Computed values

When WO$_{2}$ (No. 14) is calculated with r²SCAN+U, the modulus of elasticity in shear is 79 GPa and the modulus of elasticity in tension is 201 GPa. We ran DFT-r2SCAN on FeScGaIrO6 (P31m) and found that its ρ$_{calc}$ is 6.97 g/cm³, its energy above the lowest-energy combination of other phases is 104 meV/atom and its cohesive energy (E$_{coh}$) is 5.59 eV/atom. When Zn$_{3}$NiTe$_{5}$ (No. 8) is calculated with r²SCAN+rVV10, the volume is 26.1 Å3/atom. When NbPTe$_{3}$Se (No. 2) is calculated with r²SCAN+rVV10 (remark: the magnetic order is undecided), the highest magnetic moment on any atom is 0.41 μB, the μ_0M_s is 0.05 T and the absolute spin polarisation at the Fermi level is 20 %. When K$_{4}$FeTe$_{3}$ (No. 1) is calculated with DFT-r2SCAN, the formation energy per atom is -0.99 eV/atom. We ran r²SCAN+rVV10 on CsCe(BO$_{3}$)(CO$_{3}$) (No. 2) and found that its formation energy per atom is -2.56 eV/atom. When LiScGeS$_{4}$ (No. 63) is calculated with the Wannier-Mott model (on r²SCAN's masses and permittivity) (remark: by the Wannier-Mott model), the computed exciton binding energy included in the optical gap is 0.12 eV. We ran r²SCAN+rVV10 on ZrRuP2 (C2/m) and found that its ρ$_{calc}$ is 6.44 g/cm³, its energy above the lowest-energy combination of other phases is 184 meV/atom, its cohesive energy (E$_{coh}$) is 5.88 eV/atom and its DOS(E$_{F}$) is 0.52 per eV per atom. We ran r²SCAN+rVV10 on NiGaTe2 (P3m1) and found that its ρ$_{calc}$ is 6.70 g/cm³, its energy above the lowest-energy combination of other phases is 54 meV/atom, its cohesive energy (E$_{coh}$) is 3.52 eV/atom and its DOS(E$_{F}$) is 0.34 per eV per atom. When MnAlSi$_{2}$ (No. 136) is calculated with DFT-r2SCAN, the volume is 13.9 Å3/atom. When Mn$_{3}$Al$_{2}$Si (No. 12) (double counting: fixed, bands: r2scan, kelvin: 600) is calculated with r²SCAN+DMFT at 600 K with a fixed double counting, the magnetic-ion character at the poorer band edge in DMFT, set to 0 if gapless or if a wide band determines the gap is 0.00 %. We ran DFT-PBEsol on Mg2Ta3Be12C10 (P4/mmm) and found that its min ω$_{opt}$(Γ) is 72 cm^-1 and its ω$_{max}$(Γ) without LO-TO splitting is 949 cm^-1. We ran r²SCAN+U on Mg$_{11}$CoMo$_{12}$O$_{48}$ (No. 5) and found that its computed bandgap energy is 3.54 eV. We ran DFT-r2SCAN on Cu$_{4}$O (No. 15) and found that its ρ$_{calc}$ is 8.04 g/cm³, its cohesive energy (E$_{coh}$) is 3.92 eV/atom and its DOS(E$_{F}$) is 0.30 per eV per atom. We ran DFT-r2SCAN on V3Cr2GaSn2 (I4/m) and found that its K$_{0}$ is 100 GPa. We ran DFT-r2SCAN on ScB (P-6m2) and found that its ρ$_{calc}$ is 3.42 g/cm³, its energy above the lowest-energy combination of other phases is 10 meV/atom, its cohesive energy (E$_{coh}$) is 5.78 eV/atom and its DOS(E$_{F}$) is 0.42 per eV per atom. When AlHfVO$_{6}$ (No. 33) (no spin) is calculated with DFT-r2SCAN, the computed bandgap energy is 2.16 eV. We ran DFT-r2SCAN on Ta2VN5 (C2/m) and found that its ρ$_{calc}$ is 8.31 g/cm³, its energy above the lowest-energy combination of other phases is 130 meV/atom and its cohesive energy (E$_{coh}$) is 6.62 eV/atom. We ran DFT-r2SCAN on CoMnTe (F-43m) and found that its ρ$_{calc}$ is 8.03 g/cm³, its energy above the lowest-energy combination of other phases is 243 meV/atom, its cohesive energy (E$_{coh}$) is 3.56 eV/atom and its DOS(E$_{F}$) is 0.41 per eV per atom. We ran r²SCAN+U+rVV10 on Hg2MnF6 (C2/m) and found that its computed bandgap energy is 0.00 eV. We ran DFT-r2SCAN on CaY$_{2}$HfSe$_{6}$ (No. 63) and found that its formation energy per atom is -2.00 eV/atom. We ran r²SCAN+U on Ni$_{2}$WO$_{5}$ (No. 2) and found that its volume is 11.1 Å3/atom. We ran DFT-HSE06 on ZrNb$_{2}$O$_{6}$ (No. 136) and found that its total magnetic moment per atom is 0.00 Bohr magnetons per atom. When Al$_{2}$AsP (No. 122) is calculated with DFT-r2SCAN, the total magnetic moment per atom is 0.00 Bohr magnetons per atom.